{"formula": "In3AsSe6", "sg": "P-1", "case": "In on As's site, in the growth that favours it most", "xc": "r2SCAN+rVV10 with HSE06 band edges", "remark": "further charges may be stable", "defect formation enthalpy with the Fermi energy at midgap [eV]": 0.19}
{"formula": "TbErAg2Se4", "sg": "Cmm2", "case": "Tb on Ag's site, in the growth that favours it most", "xc": "r2SCAN with HSE06 band edges", "remark": "further charges may be stable", "defect formation enthalpy with the Fermi energy at midgap [eV]": 2.10}
{"formula": "β-Zn2P2O7", "case": "point defect In_Zn, optimal growth conditions for forming the defect", "xc": "r2SCAN with HSE06 band edges", "defect formation enthalpy with the Fermi energy at midgap [eV]": 0.00}
{"formula": "InSiP3", "sg": "Pnma", "case": "C on P's site, site 4c at 0.13 0.25 0.1, in the growth that favours it most", "xc": "r2SCAN with HSE06 band edges", "defect formation enthalpy with the Fermi energy at midgap [eV]": 1.84}
{"formula": "Bi2In4S9", "sg": "P-3c1, trigonal", "case": "point defect V_In, 4d position, fractional coordinates 1/3, 2/3, 0.32, growth conditions that best promote this defect", "xc": "r2SCAN with HSE06 band edges", "defect formation enthalpy with the Fermi energy at midgap [eV]": 0.91}
{"formula": "DyNbO4", "sg": "I41/a", "case": "F on O's site, in the growth that favours it most", "xc": "r2SCAN with HSE06 band edges", "defect formation enthalpy with the Fermi energy at midgap [eV]": -0.32}
{"formula": "W2O3(PO4)2", "sg": "Pnma, orthorhombic", "case": "point defect V_O, 4c site (0.33, 0.25, 0.52), most favorable growth conditions for this defect", "xc": "r2SCAN with HSE06 band edges", "remark": "further charges may be stable", "defect formation enthalpy with the Fermi energy at midgap [eV]": -1.23}
{"formula": "C15H15NO8", "sg": "P-1, triclinic", "case": "point defect V_C, Wyckoff 2i, x = 0.33, y = 0.38, z = 0.08, at equilibrium with the decomposition phases", "xc": "r2SCAN+rVV10 with HSE06 band edges", "defect formation enthalpy with the Fermi energy at midgap [eV]": 0.23}
{"formula": "LaOS", "sg": "Cmce, orthorhombic", "case": "point defect Cl_O, optimal growth conditions for forming the defect", "xc": "r2SCAN with HSE06 band edges", "remark": "further charges may be stable", "defect formation enthalpy with the Fermi energy at midgap [eV]": 2.85}
{"formula": "wollastonite-2M (CaSiO3)", "case": "point defect N_O, Wyckoff site 4e at 0.27, 0.12, 0.39, growth conditions giving the lowest defect formation energy", "xc": "r2SCAN with HSE06 band edges", "defect formation enthalpy with the Fermi energy at midgap [eV]": 1.71}
{"formula": "Ca2Bi2Se5", "sg": "P-3m1", "case": "interstitial H, in the growth that favours it most", "xc": "r2SCAN+rVV10 with HSE06 band edges", "defect formation enthalpy with the Fermi energy at midgap [eV]": 1.29}
{"formula": "Li2Ba2SbAs", "sg": "P-6m2, hexagonal", "case": "point defect C_As, optimal growth conditions for forming the defect", "xc": "r2SCAN+rVV10 with HSE06 band edges", "defect formation enthalpy with the Fermi energy at midgap [eV]": 2.99}
{"formula": "TiSn9O20", "sg": "C2/m, monoclinic", "case": "point defect N_O, Wyckoff 4i, x = 0.06, y = 0, z = 0.25, growth conditions giving the defect its lowest formation energy", "xc": "r2SCAN with HSE06 band edges", "remark": "further charges may be stable", "defect formation enthalpy with the Fermi energy at midgap [eV]": 2.83}
{"formula": "ordered CdTe0.2S0.8", "sg": "I-4m2, tetragonal", "case": "point defect F_Te, optimal growth conditions for forming the defect", "xc": "r2SCAN+rVV10 with HSE06 band edges", "remark": "further charges may be stable", "defect formation enthalpy with the Fermi energy at midgap [eV]": 0.57}
{"formula": "Cu2CdSiSeS3", "sg": "Cm", "case": "S on Se's site, in the growth that favours it most", "xc": "r2SCAN with HSE06 band edges", "defect formation enthalpy with the Fermi energy at midgap [eV]": -0.08}
{"formula": "Ge3TeSe2", "sg": "P3m1, trigonal", "case": "point defect N_Se, growth environment in which the defect forms most readily, lattice site 1b (1/3, 2/3, 0.8)", "xc": "r2SCAN+rVV10 with HSE06 band edges", "defect formation enthalpy with the Fermi energy at midgap [eV]": 1.81}